First-principles data

Formula & Functional & Remark & Base-10 logarithm of the limiting high-pressure rate constant k_∞ in cm³ molecule⁻¹ s⁻¹ at 100 °C & Base-10 logarithm of the limiting high-pressure rate constant k_∞ in cm³ molecule⁻¹ s⁻¹ at 200 °C & Base-10 logarithm of the limiting high-pressure rate constant k_∞ in cm³ molecule⁻¹ s⁻¹ at 300 °C & Base-10 logarithm of the limiting high-pressure rate constant k_∞ in cm³ molecule⁻¹ s⁻¹ at 400 °C \\
\hline
Al(C2H5)3 + OH → Al(C2H4)(C2H5)2 + H2O (abstraction, gas phase) & transition-state theory with Eckart tunneling on ωB97M-V//ωB97X-D3(BJ) & in ωB97M-V at 300 °C it's limited by collisions, so only an upper bound; overstated, as the saddle lies below the reactants; the pair may be trapped as a complex & -9.2 & -9.2 & -9.1 & -9.1 \\
gas-phase oxidative addition Ru(C2H5)Cp(CO) + NH3 → RuH(C2H5)(NH2)Cp(CO) & transition-state theory with Eckart tunneling on PW6B95-D3(BJ)//ωB97X-D3(BJ) & the same calculation in ωB97M-V missed its lab check on rates; may be far slower at low pressure & -28.9 & -25.6 & -23.5 & -21.9 \\
reaction of SiH3N(CH3)2 with SiH2Cl2 to form SiH3SiHCl2 and HN(CH3)2 in the gas phase & transition-state theory with Eckart tunneling on PBE0-D3(BJ)//ωB97X-D3(BJ) & not checked against measurements & -32.3 & -28.6 & -26.2 & -24.5 \\
the gas-phase oxidative addition Co(CO)3 + HI → CoHI(CO)3 & transition-state theory with Eckart tunneling on CCSD(T)//ωB97X-D3(BJ) & the same calculation in ωB97M-V missed its lab check on rates; overstated, as the saddle lies below the reactants; may be far slower at low pressure; its basis overbinds saddles with such heavy atoms, so the barrier is probably too low & -9.6 & -9.6 & -9.8 & -10.1 \\